First-principles data

We ran DFT-LDA on CdHe$_{2}$TiF$_{6}$ in Fm$\bar{3}$m, no. 225 (remark: doubtful) and found that its electron band mass is 6.38 m_0. When WMoPtAl in F$\bar{4}$3m, no. 216 is calculated with HISS, the C44 is 134.6 GPa, the ν$_{VRH}$ is 0.348, the v$_{L}$ (polycrystal) is 5.177 km/s, the transverse sound velocity v$_{t}$ of the polycrystalline aggregate is 2.500 km/s and the θ$_{D}$ from the mean sound velocity is 339.4 K. We ran r2SCAN meta-GGA on Sc$_{6}$O in P$\bar{3}$1m, no. 162 (at 2 GPa) and found that its (V − V$_{0}$)/V$_{0}$ is -2.649 %. When KNaLi$_{2}$Be$_{4}$Sb$_{3}$P in Cm, no. 8 is calculated with r2SCAN meta-GGA (remark: doubtful), the directionally averaged long-wavelength refractive index is 2.941. We ran r2SCAN meta-GGA on ordered Al$_{0.5}$In$_{0.5}$N in P$\bar{4}$m2, no. 115 (+3% uniaxial strain along [100]) and found that its E(ε) − E(0) is 7.929 meV per atom and its applied uniaxial stress (σ > 0 for tension) is 6.500 GPa. We ran DFT (PBEsol) on TiSe (titanium monoselenide) in Pnma, no. 62 and found that its electronic DOS in a window of about ±0.4 eV centered on the Fermi energy is 0.618 states/eV per atom. When CsKRbIrH$_{6}$ in F$\bar{4}$3m, no. 216 is calculated with r2SCAN+D3(BJ)-ATM, the electron band mass is 0.65 m_0. When rutile SnO2 in P42/mnm (+3% biaxial strain in the (100) plane) is calculated with PET-OMAD-S+D3(BJ) (machine-learned potential), the E(ε) − E(0) is 16.18 meV per atom and the direction-averaged in-plane stress σ$_{ip}$ (positive for tension) is 7.215 GPa.